{"compound": "SrIr2O5", "space_group": "No. 51", "method": "r²SCAN", "remark": "the magnetic order is undecided", "magnetization M [μB/atom]": 0.00}
{"compound": "VCu2Bi", "space_group": "No. 14", "method": "r²SCAN+rVV10", "crystallographic density D_x [g/cm^3]": 9.22, "energy above the lowest-energy combination of other phases [meV per atom]": 73, "cohesive energy [eV per atom]": 3.88, "DOS(E_F) [per eV per atom]": 0.53}